Calculated properties

At the r2SCAN+rVV10 level, the FeNi3(110) [Pm-3m]/Au(110) [Fm-3m] interface, lattice match 3 shows a work of interfacial separation of 3.04 J/m², a closest atomic contact across the interface of 2.52 Å and a contact potential across the interface of -0.689 eV.

According to r2SCAN+rVV10, the TiC(100) [Fm-3m]/AgAlSe2(101) [I-42d] interface (remark: this method failed a lab check: work of separation) has a work of interfacial separation of 0.874 J/m².

According to r2SCAN+rVV10, the K2Pt(111) [Fm-3m]/MoSe2(0001) [P6_3/mmc] interface has a work of interfacial separation of 0.315 J/m², a closest atomic contact across the interface of 3.20 Å and an interface dipole potential of -1.74 eV.

At the r2SCAN+rVV10 level, Pm-3m YZn(110) on Fm-3m Cu(110), fit 4 shows a work of interfacial separation of 2.88 J/m², a closest atomic contact across the interface of 2.39 Å and a contact potential across the interface of -0.823 eV.

According to r2SCAN+rVV10, the HoNiSb(100) [F-43m]/Ge(100) [Fd-3m] interface has a work of interfacial separation of 1.79 J/m², a closest atomic contact across the interface of 2.23 Å and an interface dipole potential of -0.714 eV.

At the r2SCAN+rVV10 level, the BaNiO3(10-10) [P6_3/mmc]/MgF2(101) [P4_2/mnm] interface shows a work of interfacial separation of 0.507 J/m², a closest atomic contact across the interface of 2.35 Å and an interface dipole potential of -1.82 eV.

According to r2SCAN+rVV10, the RuTe2(100) [Pa-3]/Ca4Bi2O(001) [I4/mmm] interface has a work of interfacial separation of 0.775 J/m², a closest atomic contact across the interface of 2.98 Å and an interface dipole potential of 1.19 eV.

At the r2SCAN+rVV10 level, the Pd(111) [Fm-3m]/Nb21S8(110) [I4/m] interface shows a work of interfacial separation of 4.69 J/m², a closest atomic contact across the interface of 2.38 Å and a contact potential across the interface of 1.69 eV.